First-principles data

Crystal, Theory, Remark, Result
film of Ag(001) on GeO2(100) (rutile structure), r²SCAN+rVV10, -, interfacial distance 2.33 Å
ZnTe(001)/Ir2Si interface, r²SCAN, -, interfacial energy 1.34 J m-2
Si(111)/WIr3 interface, r²SCAN, -, interfacial energy -0.09 J m-2
"crystalline Zr3VN4–a-Al2O3 interface, interfacial oxygen 7 nm⁻²", r²SCAN, a learned potential made the glass, Φ_m of the separated electrode 4.494 eV
La2O3(0001) [P-3m1] deposited on Cu(111) [Fm-3m], r²SCAN+rVV10, an idealized interface; this method failed its lab check, inverse interface capacitance 1/C_i (ions relaxed) -0.5 m²/F; EOT increase with ions allowed to relax -0.2 Å
film of Na(110) on Mo2N(100) (anti-anatase type), r²SCAN+rVV10, -, interfacial distance 2.54 Å
Nb5Si3 on AlP(001), r²SCAN with HSE06 band edges, this method failed its lab check, electron barrier height 0.68 eV; hole barrier height 1.58 eV
Ga2AsSb(001)/VP interface, r²SCAN with HSE06 band edges, this method failed its lab check, electron barrier height 0.23 eV; hole barrier height 0.18 eV